Computed values

- rhombohedral Ba3Cu2Al7 intermetallic (No. 166): DFT-r2SCAN Ba 5d projected DOS at the Fermi level (states/eV per Ba atom) 0.49, Cu 3d projected DOS at the Fermi level (states/eV per Cu atom) 0.097, Al 3p projected DOS at the Fermi level (states/eV per Al atom) 0.39
- tetragonal yttrium magnesium nickel germanide Y2MgNi3Ge4 (No. 115): DFT-r2SCAN Y 4d projected DOS at the Fermi level (states/eV per Y atom) 0.39, Ni 3d projected DOS at the Fermi level (states/eV per Ni atom) 0.45, Ge 4s projected DOS at the Fermi level (states/eV per Ge atom) 0.043, Ge 4p projected DOS at the Fermi level (states/eV per Ge atom) 0.27
- tetragonal Ta2Fe5SiB2 (No. 127): DFT-r2SCAN Ta 5d projected DOS at the Fermi level (states/eV per Ta atom) 0.27, Fe 3d projected DOS at the Fermi level (states/eV per Fe atom) 0.41, Si 3p projected DOS at the Fermi level (states/eV per Si atom) 0.039, B 2p projected DOS at the Fermi level (states/eV per B atom) 0.059
- tetragonal strontium silver gold arsenide Sr2AgAu3As4 (No. 115): DFT-r2SCAN Sr 4d projected DOS at the Fermi level (states/eV per Sr atom) 0.17, Ag 4d projected DOS at the Fermi level (states/eV per Ag atom) 0.11, Au 5d projected DOS at the Fermi level (states/eV per Au atom) 0.18, As 4s projected DOS at the Fermi level (states/eV per As atom) 0.026, As 4p projected DOS at the Fermi level (states/eV per As atom) 0.57
- cubic TlCu6O8Br (No. 225): DFT-r2SCAN Tl 6s projected DOS at the Fermi level (states/eV per Tl atom) 0.00, Tl 6p projected DOS at the Fermi level (states/eV per Tl atom) 0.015, Cu 3d projected DOS at the Fermi level (states/eV per Cu atom) 0.17, Br 4p projected DOS at the Fermi level (states/eV per Br atom) 0.029, O 2p projected DOS at the Fermi level (states/eV per O atom) 0.15
- triclinic Pd3Pt2Au2 intermetallic (No. 2): DFT-r2SCAN Pd 4d projected DOS at the Fermi level (states/eV per Pd atom) 1.32, Pt 5d projected DOS at the Fermi level (states/eV per Pt atom) 1.72, Au 5d projected DOS at the Fermi level (states/eV per Au atom) 0.36
- monoclinic SrPd2InSn intermetallic (No. 11): DFT-r2SCAN Sr 4d projected DOS at the Fermi level (states/eV per Sr atom) 0.58, Pd 4d projected DOS at the Fermi level (states/eV per Pd atom) 0.25, In 5s projected DOS at the Fermi level (states/eV per In atom) 0.050, In 5p projected DOS at the Fermi level (states/eV per In atom) 0.72, Sn 5s projected DOS at the Fermi level (states/eV per Sn atom) 0.066, Sn 5p projected DOS at the Fermi level (states/eV per Sn atom) 0.66
- MoNi12Ge3 (P4/mmm): DFT-r2SCAN Mo 4d projected DOS at the Fermi level (states/eV per Mo atom) 2.01, Ni 3d projected DOS at the Fermi level (states/eV per Ni atom) 0.50, Ge 4s projected DOS at the Fermi level (states/eV per Ge atom) 0.012, Ge 4p projected DOS at the Fermi level (states/eV per Ge atom) 0.26
- Tl2AgSn3S8 (R3m): r2SCAN+rVV10 Tl 6s projected DOS at the Fermi level (states/eV per Tl atom) 0.052, Tl 6p projected DOS at the Fermi level (states/eV per Tl atom) 0.070, Ag 4d projected DOS at the Fermi level (states/eV per Ag atom) 0.77, Sn 5s projected DOS at the Fermi level (states/eV per Sn atom) 0.008, Sn 5p projected DOS at the Fermi level (states/eV per Sn atom) 0.005, S 3p projected DOS at the Fermi level (states/eV per S atom) 0.35
- δ′-NbN (P63/mmc): DFT-r2SCAN Nb 4d projected DOS at the Fermi level (states/eV per Nb atom) 0.28, N 2p projected DOS at the Fermi level (states/eV per N atom) 0.046
- tetragonal V2Pd9In intermetallic (No. 123): DFT-r2SCAN V 3d projected DOS at the Fermi level (states/eV per V atom) 1.10, Pd 4d projected DOS at the Fermi level (states/eV per Pd atom) 0.36, In 5s projected DOS at the Fermi level (states/eV per In atom) 0.059, In 5p projected DOS at the Fermi level (states/eV per In atom) 0.15
- Dy4Sb3 (I-43d): r2SCAN+rVV10 Dy 5d projected DOS at the Fermi level (states/eV per Dy atom) 1.34, Sb 5s projected DOS at the Fermi level (states/eV per Sb atom) 0.009, Sb 5p projected DOS at the Fermi level (states/eV per Sb atom) 0.15